{"compound": "orthorhombic NiSi", "space_group": "Pnma", "system": "As(Si), 1 in 16", "method": "DFT-LDA", "electronic density of states near the Fermi level (within about 0.4 eV) [states/eV per atom]": 0.311}
{"compound": "hexagonal GaS", "space_group": "P-6m2", "system": "freestanding sheet, 3 layers", "method": "PBE+D3(BJ)", "EA [eV]": 3.98}